Calculated properties

With vdW-DF2, we obtain for a MgSc₆Ir₅(001) slab [Immm] (20.6-Å-thick slab) (remark: doubtful: it includes the strain energy of another functional's geometry) a surface energy of 1.35 J/m².

Calculations on a BaCuSn₃(100) slab [I4mm] (4.9-Å-thick slab) with r2SCAN meta-GGA (remark: doubtful: it includes the strain energy of another functional's geometry) yield a surface energy of 0.52 J/m².

Calculations on a vacancy-ordered double perovskite cesium hafnium bromide(111) slab (18.7-Å-thick slab) with DFT (PBEsol) yield a surface energy of 0.06 J/m².

Calculations on a ScNi₄As₂(001) slab [P4₂/mnm] (5.6-Å-thick slab) with r2SCAN meta-GGA yield a surface energy of 1.75 J/m².

With HSE06 hybrid DFT, we obtain for a MgZn₃O₄(100) slab [I4/mmm] (4.3-Å-thick slab) a surface energy of 0.75 J/m².

Calculations on a CrCo₄(110) slab [I4/m] (11.6-Å-thick slab) with SevenNet-0 (machine-learned potential) yield a surface energy of 2.33 J/m².

Calculations on a CaCu₈As₄(101) slab [I4/m] (7.1-Å-thick slab) with SevenNet-0 (machine-learned potential) yield a surface energy of 0.64 J/m².

With r2SCAN meta-GGA, we obtain for the (11-20) surface of Ir2Co3Ag [P3m1] (5.3 Å film) a surface energy of 2.25 J/m².

Calculations on the (111) surface of Ag3ZnIn8 [Pm-3m] (3.8 Å film) with DFT (PBEsol) yield a surface energy of 0.57 J/m².

With r²SCAN+D3(BJ)-ATM, we obtain for a Zr₄TiZn₅(110) slab [P4/mmm] (6.9-Å-thick slab) a surface energy of 2.04 J/m².

Calculations on an Ag₃Cu₇(110) slab [P4mm] (7.7-Å-thick slab) with DFT-LDA (remark: doubtful: it includes the strain energy of another functional's geometry) yield a surface energy of 1.63 J/m².

With PET-OMat-S (machine-learned potential), we obtain for a Nb₆Mo₅Co(001) slab [Immm] (20.2-Å-thick slab) a surface energy of 2.61 J/m².

Calculations on a Ta₂MoPd(110) slab [P4/mmm] (6.9-Å-thick slab) with EAM (force field) yield a surface energy of 1.94 J/m².

Calculations on a CaAg₂In(110) slab [Fm-3m] (9.8-Å-thick slab) with DFT (PBEsol) yield a surface energy of 0.75 J/m².

Calculations on a Mg₂LaY₂(001) slab [Cmcm] (5.5-Å-thick slab) with HSE12s (remark: doubtful: it includes the strain energy of another functional's geometry) yield a surface energy of 0.88 J/m².

Calculations on the (100) surface of PrMnGe [P4/nmm] (8.0 Å film) with DFT (PBEsol) yield a surface energy of 1.05 J/m².